DFT results

crystal & system & theory & remark & result \\
\hline
amorphous ternary oxide containing indium and gallium in a mole ratio of 1 to 2 & Ga atom (with a share of the trapped electrons; neighbours O at 1.88, 1.92 and 1.93 Å; nearest metal Ga at 2.53 Å; 2.83 Å from the defect) at interstitial H (charge -1; as a hydroxyl; nearest metals Ga at 2.5 Å, Ga at 2.6 Å, In at 2.6 Å, Ga at 2.8 Å and In at 2.8 Å) & DFT (r2SCAN) & not checked against measurements; a learned potential made the glass; metals trap two of the electrons, and in HSE06 such forms are almost never as stable as charge +1; includes a lasting rearrangement of the glass; without the cell's charged background, about 0.2 eV higher per unit of positive charge; with the core hole its sign may differ & Ga 1s BE shift (initial state only) vs. mean Ga BE of the defect-free film 0.24 eV; initial-state Ga 1s core-level binding energy shift relative to the same atom in the defect-free structure -0.04 eV \\
amorphous In-Ga-Zn oxide (In:Ga:Zn = 1:4:1) & Ga atom (bonded to 4 O; 3.26 Å from the defect) at interstitial H (charge +1; as a hydroxyl; nearest metals Ga at 2.3 Å, Ga at 2.6 Å, In at 2.7 Å, Zn at 3.0 Å and Ga at 3.2 Å) & DFT (r2SCAN) & not checked against measurements; a learned potential made the glass; without the cell's charged background, about 0.2 eV higher per unit of positive charge; with the core hole its sign may differ & Ga 1s BE shift (initial state only) vs. mean Ga BE of the defect-free film 0.61 eV; initial-state Ga 1s core-level binding energy shift relative to the same atom in the defect-free structure 0.22 eV \\
amorphous ternary oxide containing gallium and zinc in a mole ratio of 1 to 2 & Ga atom (bonded to 6 O; 3.46 Å from the defect) at an O vacancy holding one H (charge -1; as H on metal; the missing O was bonded to 2 Ga and 1 Zn; nearest metals Zn at 1.8 Å, Ga at 1.9 Å, Ga at 2.1 Å, Zn at 2.7 Å and Ga at 3.4 Å) & DFT (r2SCAN) & not checked against measurements; a learned potential made the glass; metals trap two of the electrons, and in HSE06 such forms are almost never as stable as charge +1; without the cell's charged background, about 0.2 eV higher per unit of positive charge; with the core hole its sign may differ & Ga 1s BE shift (initial state only) vs. mean Ga BE of the defect-free film -0.03 eV; initial-state Ga 1s core-level binding energy shift relative to the same atom in the defect-free structure 0.02 eV \\
amorphous Ga-Zn oxide (Ga:Zn = 5:1) & Ga atom (bonded to 4 O; to 5 O without the defect; 2.34 Å from the defect) at an O vacancy with one H 2.8 Å away (charge -1; as H on metal; the missing O was bonded to 3 Ga; the metals nearest to the vacant site are Ga at 1.5 Å, Ga at 1.6 Å, Ga at 2.3 Å, Ga at 2.9 Å and Ga at 3.1 Å) & DFT (r2SCAN) & not checked against measurements; a learned potential made the glass; metals trap two of the electrons; without the cell's charged background, about 0.2 eV higher per unit of positive charge; with the core hole its sign may differ & Ga 1s BE shift (initial state only) vs. mean Ga BE of the defect-free film 0.04 eV; initial-state Ga 1s core-level binding energy shift relative to the same atom in the defect-free structure 0.18 eV \\
amorphous ternary oxide containing indium and gallium in a mole ratio of 2 to 1 & Ga atom (bonded to 5 O; 3.99 Å from the defect) at interstitial H (charge +1; as a hydroxyl; nearest metals In at 2.6 Å, In at 2.6 Å, In at 2.8 Å, Ga at 2.8 Å and Ga at 3.0 Å) & DFT (r2SCAN) & not checked against measurements; a learned potential made the glass; without the cell's charged background, about 0.2 eV higher per unit of positive charge; with the core hole its sign may differ & Ga 1s BE shift (initial state only) vs. mean Ga BE of the defect-free film -0.11 eV; initial-state Ga 1s core-level binding energy shift relative to the same atom in the defect-free structure 0.11 eV \\
am-Ga₂O₃ & Ga atom (bonded to 4 O; 3.52 Å from the defect) at interstitial H (charge -1; as a hydroxyl; nearest metals Ga at 2.4 Å, Ga at 2.6 Å, Ga at 2.6 Å, Ga at 2.7 Å and Ga at 2.8 Å) & DFT (r2SCAN) & not checked against measurements; a learned potential made the glass; metals trap two of the electrons; includes a lasting rearrangement of the glass; without the cell's charged background, about 0.2 eV higher per unit of positive charge; with the core hole its sign may differ & Ga 1s BE shift (initial state only) vs. mean Ga BE of the defect-free film 0.20 eV; initial-state Ga 1s core-level binding energy shift relative to the same atom in the defect-free structure 0.29 eV \\
amorphous Ga-Zn oxide (Ga:Zn = 2:1) & Ga atom (bonded to 4 O; to 5 O without the defect; 3.34 Å from the defect) at interstitial H (charge +1; as a hydroxyl; nearest metals Ga at 2.4 Å, Zn at 2.4 Å, Ga at 2.6 Å, Ga at 3.1 Å and Ga at 3.3 Å) & DFT (r2SCAN) & not checked against measurements; a learned potential made the glass; without the cell's charged background, about 0.2 eV higher per unit of positive charge; with the core hole its sign may differ & Ga 1s BE shift (initial state only) vs. mean Ga BE of the defect-free film 0.60 eV; initial-state Ga 1s core-level binding energy shift relative to the same atom in the defect-free structure 0.34 eV \\
amorphous ternary oxide containing gallium and zinc in a mole ratio of 1 to 1 & Ga atom (bonded to 4 O; 3.58 Å from the defect) at an O vacancy (charge 0; the missing O was bonded to 2 Ga and 1 Zn; nearest metals Ga at 1.5 Å, Ga at 1.6 Å, Zn at 2.3 Å, Zn at 3.3 Å and Ga at 3.6 Å) & DFT (r2SCAN) & not checked against measurements; a learned potential made the glass; with the core hole its sign may differ & Ga 1s BE shift (initial state only) vs. mean Ga BE of the defect-free film 0.06 eV; initial-state Ga 1s core-level binding energy shift relative to the same atom in the defect-free structure -0.14 eV \\
amorphous ternary oxide containing indium and gallium in a mole ratio of 1 to 5 & Ga atom (neighbours O at 1.90, 1.91, 1.92, 1.93 and 1.96 Å; nearest metal Ga at 2.89 Å), defect-free, quenched sample 8 & DFT (r2SCAN) & not checked against measurements; a learned potential made the glass & Ga 1s BE shift (initial state only) vs. mean Ga BE of the defect-free film -0.24 eV \\
amorphous InGaZnO4 of low density (4.75 g/cm³) & Ga atom (bonded to 4 O; 3.07 Å from the defect) at an O vacancy (charge 0; the missing O was bonded to 2 In and 1 Ga; nearest metals Ga at 1.4 Å, In at 2.0 Å, In at 2.0 Å, Ga at 3.1 Å and Zn at 3.1 Å) & DFT (r2SCAN) & not checked against measurements; a learned potential made the glass; with the core hole its sign may differ & Ga 1s BE shift (initial state only) vs. mean Ga BE of the defect-free film 0.08 eV; initial-state Ga 1s core-level binding energy shift relative to the same atom in the defect-free structure -0.32 eV \\
amorphous InGaZnO_x (In/Ga/Zn molar ratio 1/3/6) & Ga atom (bonded to 4 O; 3.63 Å from the defect) at interstitial H (charge -1; as a hydroxyl; nearest metals Zn at 2.4 Å, Ga at 2.4 Å, Zn at 2.5 Å, Zn at 2.6 Å and Ga at 2.6 Å) & DFT (r2SCAN) & not checked against measurements; a learned potential made the glass; metals trap two of the electrons, and in HSE06 such forms are almost never as stable as charge +1; includes a lasting rearrangement of the glass; without the cell's charged background, about 0.2 eV higher per unit of positive charge; with the core hole its sign may differ & Ga 1s BE shift (initial state only) vs. mean Ga BE of the defect-free film -0.07 eV; initial-state Ga 1s core-level binding energy shift relative to the same atom in the defect-free structure -0.03 eV \\
amorphous In-Ga-Zn oxide (In:Ga:Zn = 2:3:1) & Ga atom (bonded to 5 O; 3.74 Å from the defect) at an O vacancy with one H 2.1 Å away (charge -1; as H on metal; the missing O was bonded to 1 In and 2 Ga; the metals nearest to the vacant site are Ga at 1.6 Å, Ga at 1.6 Å, In at 2.3 Å, Ga at 3.5 Å and Ga at 3.8 Å) & DFT (r2SCAN) & not checked against measurements; a learned potential made the glass; metals trap two of the electrons, and in HSE06 such forms are almost never as stable as charge +1; without the cell's charged background, about 0.2 eV higher per unit of positive charge; with the core hole its sign may differ & Ga 1s BE shift (initial state only) vs. mean Ga BE of the defect-free film -0.48 eV; initial-state Ga 1s core-level binding energy shift relative to the same atom in the defect-free structure -0.02 eV \\
amorphous InGaZnO_x (In/Ga/Zn molar ratio 1/3/2) & Ga atom (bonded to 5 O; 2.71 Å from the defect) at interstitial H (charge -1; as a hydroxyl; nearest metals Ga at 2.4 Å, Ga at 2.7 Å, Ga at 2.7 Å, In at 2.7 Å and In at 2.8 Å) & DFT (r2SCAN) & not checked against measurements; a learned potential made the glass; metals trap two of the electrons, and in HSE06 such forms are almost never as stable as charge +1; without the cell's charged background, about 0.2 eV higher per unit of positive charge; with the core hole its sign may differ & Ga 1s BE shift (initial state only) vs. mean Ga BE of the defect-free film 0.15 eV; initial-state Ga 1s core-level binding energy shift relative to the same atom in the defect-free structure 0.15 eV \\
amorphous In-Ga oxide (In:Ga = 1:1) & Ga atom (bonded to 5 O; 3.37 Å from the defect) at an O vacancy holding one H (charge +1; as H on metal; the missing O was bonded to 2 In and 2 Ga; nearest metals Ga at 1.6 Å, In at 2.2 Å, In at 2.3 Å, Ga at 2.6 Å and Ga at 3.6 Å) & DFT (r2SCAN) & not checked against measurements; a learned potential made the glass; without the cell's charged background, about 0.2 eV higher per unit of positive charge; with the core hole its sign may differ & Ga 1s BE shift (initial state only) vs. mean Ga BE of the defect-free film -0.43 eV; initial-state Ga 1s core-level binding energy shift relative to the same atom in the defect-free structure -0.02 eV \\
amorphous InGaZnO_x (In/Ga/Zn molar ratio 1/1/2) & Ga atom (neighbours O at 1.82, 1.85 and 1.86 Å; H at 1.65 Å; nearest metal Ga at 3.01 Å; 1.65 Å from the defect) at an O vacancy holding one H (charge +1; as H on metal; the missing O was bonded to 1 Ga and 2 Zn; nearest metals Ga at 1.9 Å, Zn at 1.9 Å, Zn at 2.5 Å, Ga at 3.3 Å and Zn at 3.4 Å) & DFT (r2SCAN) & not checked against measurements; a learned potential made the glass; without the cell's charged background, about 0.2 eV higher per unit of positive charge; with the core hole its sign may differ & Ga 1s BE shift (initial state only) vs. mean Ga BE of the defect-free film 0.56 eV; initial-state Ga 1s core-level binding energy shift relative to the same atom in the defect-free structure 0.67 eV \\